Compound, System, Method, Remark, Alloy formation energy referenced to the corresponding TaWS₄ and TaWTe₄ sheets [meV atom⁻¹]
TaWTe₃S, two-dimensional crystal, LDA, doubtful: it includes the strain energy of another functional's geometry, 23.35